Calculated properties

Cu₁₆LiO₃₂Y₇ [P2] by B3LYP → net magnetization 0.00 μB/atom
HfMgO₃ [R3c] by r²SCAN+U → volume 11.4 A^3/atom
Cs2PtTe2 [Immm], (130) surface by r²SCAN+rVV10 → specific surface energy 0.40 J m⁻²
F₁₂MoTe [P2₁/m] by r²SCAN+rVV10 → net magnetization 0.00 μB/atom
As₂BeCs₂Mg [Ibam] by r²SCAN+rVV10 → mass density 4.53 g/cm3, energy relative to the most stable decomposition products 100 meV atom⁻¹, cohesive energy per atom 2.85 eV atom⁻¹
IrPt₃Si₂ [P6̄2m], (303̄4) surface by r²SCAN → specific surface energy 1.65 J m⁻²
BaS₄Se₃ [P3] by r²SCAN+rVV10 → incompressibility 19 GPa
LiHg₂₂Cd₈CmS₃₂ [P4̄2m] by r²SCAN+rVV10 → volume 25.4 A^3/atom